ThGeSe (space group I4/mmm); PBEsol; room-temperature resistivity 28 μΩ-cm
lanthanum uranium oxide La2UO6 (space group P-3m1); HSE06; calculated minimum direct band gap 3.32 eV